Simulation summary

## Sn$_2$GeSiO$_8$ (C2)
RPBE results
energy of formation: -1.57 eV/atom

## TiNi$_2$AuZn$_2$ (P4mm), under biaxial strain of -2.4% in the (100) plane, other dimensions fixed
PBE results
remark: doubtful
energy relative to the unstrained cell: 15.53 meV/atom

## MgCd2HgSe4 (Pmm2)
GLLB-SC results
mean electron mass: 0.11 m_e

## ZrPt$_2$Se$_6$ (P$\bar{3}$m1)
rev-vdW-DF2 results
density of states within about 0.2 eV of the Fermi level: 0.133 states/eV per atom